Computed values

At the RPBE ΔSCF on r²SCAN+rVV10 geometries level, a Br atom (in Br3Ti; bonded to Ti, and to Ir of the surface; one of 2 alike) of reacted TiBr4 (split into Br3Ti (on Ir and O) and Br (on Ir)) on p(2×2)-O/Ir(111) (0.25 ML, fcc hollow) (coverage 0.98 per nm²) (remark: not checked against measurements; other products may be lower) shows a core-level Br 3d5/2 binding-energy shift (relative to Br bonded to Ti in gaseous TiBr4, after adding the adsorbate-free surface's work function) of -2.20 eV. According to PBEsol ΔSCF on r²SCAN+rVV10 geometries, a Br atom (bonded to Ti, and to Ti of the surface; Br-Ti 2.87 Å, Br-surface Ti 2.71 Å; one of 2 alike) of intact adsorbed TiBr4 on TiSi2(001) (Strukturbericht C54, clean surface) (coverage 0.64 per nm²) (remark: not checked against measurements; the thin slab distorts; the surface is metastable, as it has a lower form; partly dissociated, with a bond stretched by over 18%) has a core-level Br 3d5/2 binding-energy shift (relative to Br bonded to Ti in gaseous TiBr4, after adding the adsorbate-free surface's work function) of -3.17 eV. At the PBEsol ΔSCF on r²SCAN+rVV10 geometries level, a Br atom (bonded to In of the surface) of reacted HBr (split into Br (on In) and H (on As)) on pristine In0.5Ga0.5As(110) (coverage 0.69 per nm²) (remark: not checked against measurements; the alloy is an ordered stand-in; other products may be lower) shows a core-level Br 3d5/2 binding-energy shift (relative to Br bonded to H in gaseous HBr) of -4.46 eV.